DFT results

Q: What does rev-vdW-DF2 give for the reaction P2* → 2 P* on Ni-terminated δ-Ni2Si(100) (axes b < a < c) (remark: the saddle has no imaginary mode on a rigid slab; the barrier may be too low, as DFT didn't follow the whole path)?
A: The P···P distance in the TS, breaking bond is 2.65 Å, the net Bader charge of the adsorbate at the transition state is -0.58 e and the zero-point vibrational energy correction to the forward reaction barrier is -0.02 eV.

Q: What does rev-vdW-DF2 give for P2* → 2 P* on Ir(111)?
A: The P···P distance in the TS, breaking bond is 2.37 Å, the abs(ν_imag) at the TS, rigid slab is 80 1/cm, the net Bader charge of the adsorbate at the transition state is 0.38 e and the zero-point vibrational energy correction to the forward reaction barrier is -0.01 eV.

Q: What does rev-vdW-DF2 give for breakup of surface-bound P2 into 2 adsorbed P on Al3Ta(110) terminated by Al (remark: the barrier may be too low, as DFT didn't follow the whole path)?
A: The P···P distance in the TS, breaking bond is 2.91 Å, the abs(ν_imag) at the TS, rigid slab is 119 1/cm, the net Bader charge of the adsorbate at the transition state is -3.24 e and the zero-point vibrational energy correction to the forward reaction barrier is -0.03 eV.